Calculated properties

SCAN gives Ca4BiAsO (space group Cmcm) (remark: doubtful: it includes the strain energy of another functional's geometry) an energy of mixing from Ca4Bi2O and Ca4As2O in the I4/mmm structure of 20.42 meV/atom.